unsupported (-111) nanosheet comprising 6 cationic layers of m-ZrO2 (P21/c), bare, defects per 44 Å²: 2 Sc on Zr and 1 V_O, dopant position: cation layer 1 (surface)
functional: r2SCAN+rVV10
remark: not checked against measurements
solution energy (taking up bixbyite Sc2O3 and giving off monoclinic ZrO2): 0.138 eV per Sc
change on doping in the vacuum-level step (face near the dopants minus far face): -0.73 eV